Calculated properties

DFT (r2SCAN) predicts that the Sc3Pt (20-21) surface in No. 194 has a vacuum work function of 3.49 eV.
DFT (r2SCAN) predicts that HfFeP6 in C2/m has a net spin moment of 0.00 μ_B/atom.